Relaxed structures from a DFT study of the aqueous cleavage of the Al-O bond of Al(OH)2(H2O)-OAl(OH)2(H2O) (a cluster model of Al2O3) by HCl; 3 further explicit waters, its parts already together

They can include metastable forms and fragments. Learned potentials proposed many of the starting structures.

An intermediate (2 Al, 1 Cl, 15 H and 10 O atoms, singlet), relaxed in B3LYP-D4 in a continuum of water:
28
pbc="F F F"
O 0.49 -1.93 -1.219
Al -0.594 -0.601 -1.629
O -2.88 -1.53 0.895
O -2.235 -1.222 -1.717
O -0.402 0.49 -0.205
Al 0.528 0.567 1.451
O -1.101 -0.152 2.271
O 1.418 0.595 3.007
O 1.136 -1.276 1.17
Cl -0.275 2.802 1.638
O 1.886 2.007 -2.066
O 2.101 1.173 0.427
O -0.082 0.411 -2.967
H 0.202 -2.838 -1.387
H -2.705 -1.452 -0.082
H 0.946 -1.657 0.246
H -2.899 -0.706 -2.194
H -0.97 -0.605 3.118
H 1.376 1.44 3.471
H 2.081 -1.406 1.341
H -0.833 1.354 -0.312
H 1.165 1.454 -2.476
H 1.571 2.921 -2.124
H -1.755 -0.699 1.733
H 2.718 1.756 0.895
H 2.001 1.528 -0.511
H -0.053 0.053 -3.864
H -2.834 -2.478 1.089

The products' complex (2 Al, 1 Cl, 15 H and 10 O atoms, singlet), relaxed in B3LYP-D4 in a continuum of water:
28
pbc="F F F"
O 0.526 0.064 -2.491
Al -1.063 0.847 -2.427
O -2.139 -0.414 -1.781
O -0.772 2.1 -1.201
O -1.729 1.439 -3.929
Al 0.14 -0.697 1.417
O 1.4 -0.05 2.545
O -1.013 -1.617 0.162
O -0.762 0.993 1.115
Cl -1.429 -1.155 3.109
O 2.963 1.483 1.082
O 0.974 -2.515 1.62
O 1.305 -0.35 -0.06
H 0.615 -0.732 -3.033
H -3.057 -0.18 -1.587
H -0.761 1.455 0.198
H 1.083 0.181 3.427
H 3.891 1.217 1.168
H -1.687 -2.173 0.584
H -1.663 1.053 1.467
H -1.35 2.875 -1.198
H -1.49 -1.116 -0.608
H 2.475 0.994 1.807
H -1.303 2.195 -4.354
H 1.377 -2.692 2.486
H 0.478 -3.312 1.375
H 0.997 -0.227 -1.022
H 1.993 0.335 0.127
